Calculated properties

Within r²SCAN, a Sm5TlGa2(112) slab in I4/mcm, tetragonal is found to have a specific surface energy of 1.02 J m⁻².
Within r2SCAN+rVV10, the (211) surface of ZnSnSb2 in I-42d is found to have a specific surface energy of 0.67 J m⁻².
a BiCuTe2(015) slab in Pnma, orthorhombic was studied in r2SCAN+rVV10, where its specific surface energy equals 0.39 J m⁻².
a hexagonal Ni3Sn(0001) slab (spin-paired calculation) was studied in r²SCAN, where its specific surface energy equals 1.55 J m⁻².
Within r²SCAN, a Fe7Ni2(10-16) slab in P-3m1, trigonal is found to have a specific surface energy of 2.56 J m⁻².
Within r²SCAN, a Ti5P3(010) slab in Pnma, orthorhombic is found to have a specific surface energy of 1.67 J m⁻².
a FeGa15Si16O48(10-11) slab in P31m, trigonal was studied in r²SCAN, where its specific surface energy equals 1.23 J m⁻².
Within r²SCAN, a TbCoC2(211) slab in Amm2, orthorhombic (spin-paired calculation) is found to have a specific surface energy of 1.90 J m⁻².
Within r²SCAN, the (001) surface of PbFCl-type LaSeF in P4/nmm is found to have a specific surface energy of 0.45 J m⁻².
a Ti2CdC MAX phase(0001) slab was studied in r²SCAN, where its specific surface energy equals 1.60 J m⁻².
The (100) surface of Al31Si in Pm-3m was studied in r²SCAN, where its specific surface energy equals 1.04 J m⁻².
Within r2SCAN+rVV10, a LaCuSe2(111) slab in P21/c, monoclinic is found to have a specific surface energy of 0.68 J m⁻².
The (100) surface of Ti3Pd in Pm-3n was studied in r²SCAN, where its specific surface energy equals 2.14 J m⁻².
Within r²SCAN, a MgRh3B2(11-20) slab in P6/mmm, hexagonal is found to have a specific surface energy of 1.84 J m⁻².
Within r²SCAN, a Hf3ZrO(201) slab in Cm, monoclinic is found to have a specific surface energy of 2.04 J m⁻².
an Au3(NO2)4(NO3)16As(01-1) slab in P-1, triclinic was studied in r2SCAN+rVV10, where its specific surface energy equals 0.15 J m⁻².